Calculated properties

zinc-blende InP [F-43m], Y on In's site, neutral by PBEsol => distance from Y to P (the 4 nearest P) 2.67 Å, stretching force constant between Y and P (the 4 nearest P) 6.3 eV/Å²